{"formula": "amorphous InGaZnO4 surface bearing 6.9 OH groups per nm²", "case": "reaction O-H* + HfCl4 → O-HfCl3* + HCl, 1.16 nm² cell, gas at 10 Pa", "xc": "transition-state theory on ωB97M-V//r²SCAN+rVV10", "remark": "r2SCAN+rVV10 missed its lab check on sticking probabilities; includes a rearrangement of the surface; one patch of a glass that a learned potential made; the adsorbed molecule has a nearly broken bond; the slab has a lower form", "Arrhenius parameter Ea for the rate constant from the adsorbed state at 250 °C [eV]": 1.56, "log10 of the forward rate constant from the adsorbed state (s⁻¹) at 250 °C": -2.3}
{"formula": "Si(100) 2×1 with both atoms of every dimer bearing one H, after 2.5 HCl per nm² have adsorbed", "case": "removal of one surface atom as SiCl2(g), 1.18 nm² cell", "xc": "r²SCAN+rVV10", "remark": "not checked against measurements; a rebuilt layer, which a real surface needn't reach; an upper bound", "removal energy of the most easily removed site found, with surface species providing any ligands [eV]": 2.09}
{"formula": "polar o-ZrO2 with 6.25% of the cations replaced by Ge", "case": "clamped to the polar phase's (111) plane at -1% biaxial strain, in its own lowest orientation, one quasi-random Zr30Ge2O64 cell", "xc": "r²SCAN+rVV10", "remark": "not checked against measurements", "ΔE vs. polar Pca21 film [meV per formula unit]": -0.1}
{"formula": "In-Ga-Zn oxide (amorphous, 1:3:2 metal atomic ratio)", "case": "O atom (bonded to 2 Ga and 2 Zn; 3.79 Å from the defect) at an O vacancy holding one H (charge -1; as H on metal; the missing O was bonded to 3 Ga; nearest metals Ga at 1.4 Å, In at 2.1 Å, Zn at 2.4 Å, Ga at 3.3 Å and Ga at 3.4 Å)", "xc": "DFT-r2SCAN", "remark": "such values missed their lab check; a learned potential made the glass; metals trap two of the electrons, and in HSE06 such forms are almost never as stable as charge +1", "¹⁷O quadrupole coupling constant (C_Q) [MHz]": -2.36, "asymmetry ηQ of the quadrupole coupling tensor": 0.58}
{"formula": "gaseous AlH2(NH2)", "xc": "PBE0-D3(BJ)", "central-atom-to-ligand Al-H distance [angstrom]": 1.582, "central-atom-to-ligand Al-N distance [angstrom]": 1.766, "IAO atomic charge at the Al center [e]": 0.87, "QTAIM atomic charge q(Al) at the central atom [e]": 2.29}
{"formula": "bare α-quartz SiO2(0001), closed by siloxane bridges", "case": "etch step (*O)4Si + HF(g) + NH3(g) → (*O)3SiF + *OH + NH3(g) (HF breaking the Si-O back bond, with NH3 as the proton's relay), 1.44 nm² cell", "xc": "r²SCAN+rVV10", "vibrational zero-point term in the energy of co-adsorption of both unreacted molecules [eV]": 0.15}
{"formula": "the coincidence interface of Ru(0001) with Al-terminated α-Al2O3(0001)", "case": "matched at 3:1 surface cells, rotated by 30°, Al2O3 strained by -1.6% and -1.6%", "xc": "DFT-r2SCAN", "remark": "this method missed its lab check; an idealized interface", "adhesion energy [J m⁻²]": 1.55}
{"formula": "monoclinic HfO2", "case": "C at the O position next to N at the O position (C(O)–N(O)), charge 0, spin 1/2, on the O site with 4 Hf at a mean 2.20 Å and the O site with 3 Hf at a mean 2.08 Å, about C1 symmetry, nucleus: O with 3 Hf at 2.02 to 2.14 Å, 2.92 Å from the atom with the most spin", "xc": "DD-PBE0 on HSE06 geometries", "remark": "this charge is never the stable one; the sign means little, as η is near 1", "¹⁷O NQCC [MHz]": -0.56}